First-principles data

DFT (r2SCAN) predicts that Zr3Ba4O8Se2 (I4/mmm) has a heat of formation of -3.25 eV per atom.
r2SCAN+rVV10 gives Cs3SbS4 (Pnma) a heat of formation of -1.13 eV per atom.
DFT (r2SCAN) predicts that AlSc2Rb3F12 (P31) has a heat of formation of -3.80 eV per atom.
r2SCANh predicts that RbSr3Cu11AuO16 (Imm2) has a heat of formation of -1.20 eV per atom.
hybrid DFT (HSE06) gives RhZn3TlSe5 (P3m1) a heat of formation of -0.73 eV per atom.
DFT (r2SCAN) predicts that Cr3Nb9S16 (P-3m1) has a heat of formation of -1.24 eV per atom.
DFT (r2SCAN) gives ScTi2N3 (Immm) a heat of formation of -2.01 eV per atom.
r2SCAN+U predicts that Mo2CuO6 (Amm2) has a heat of formation of -1.64 eV per atom.
r2SCAN+rVV10 predicts that La4Ge3 (I-43d) has a heat of formation of -0.98 eV per atom.
DFT (r2SCAN) predicts that Mo36N19 (C2/m) has a heat of formation of -0.37 eV per atom.
DFT (r2SCAN) gives FeOsSi4 (P4/mmm) (no spin) a heat of formation of -0.17 eV per atom.
DFT (r2SCAN) gives Mo3Mg2Cs2O12 (P213) a heat of formation of -2.45 eV per atom.
DFT (r2SCAN) predicts that Cu2SiO3 (Amm2) has a heat of formation of -1.62 eV per atom.
DFT (r2SCAN) predicts that ScNiTe2 (Pmna) has a heat of formation of -0.85 eV per atom.
r2SCAN+rVV10 gives Nb2KrF12 (P-1) a heat of formation of -2.70 eV per atom.
DFT (r2SCAN) gives CuNi2 (Pmmn) a heat of formation of 0.03 eV per atom.
r2SCAN+rVV10 predicts that Sn4Sb2Te (R-3m) has a heat of formation of -0.07 eV per atom.
r2SCAN+rVV10 predicts that Ba3GeO (R-3c) has a heat of formation of -1.56 eV per atom.
r2SCAN+U predicts that Y2FeSbO7 (Imma) has a heat of formation of -2.80 eV per atom.
DFT (r2SCAN) predicts that Al7Ni2Mn7 (Pmmm) has a heat of formation of -0.32 eV per atom.
r2SCAN+rVV10 predicts that In2Y3RbSe6 (P-1) has a heat of formation of -1.68 eV per atom.
r2SCAN+rVV10 gives TcHg7Mg8Te16 (R3m) a heat of formation of -0.52 eV per atom.
DFT (r2SCAN) predicts that In3NiCu4Te8 (P-4) has a heat of formation of -0.28 eV per atom.
r2SCAN+U predicts that GeW9O30 (P-1) has a heat of formation of -2.05 eV per atom.